{"formula": "the reaction Ir(C2H4)2(acac)* → Ir(C2H4)2* + acac* on Ir(211) precovered with 4.4 Al per nm²", "case": "1.82 nm² cell, acac: acetylacetonate", "xc": "RPBE//rev-vdW-DF2", "remark": "the barrier may be far too high, as the path may not begin at the reactant's lowest pose; no saddle was found on the path", "maximum energy along the proposed reaction path, relative to the gas-phase reactant [eV]": -0.75}